amorphous HfO2 between TiN(001) electrodes with 5.2 more O per nm², Hf atom (bonded to 6 O at 1.98 to 2.21 Å; 2.1 Å from the defect's centre; 5.4 Å into the amorphous HfO2 from the electrode's outer plane) at an O vacancy (4.2 Å into the amorphous HfO2 from the electrode's outer plane) in a stack
functional: LAK ΔSCF on r2SCAN geometries
remark: atoms' shifts narrowly missed their lab check; one small model of the interface; the stack has a lower, rebuilt form; includes a wider rearrangement of the stack; the oxide's binding energies are probably too high
ΔBE (Hf 4f, Fermi-referenced solid minus vacuum-referenced HfF4 gas): -8.79 eV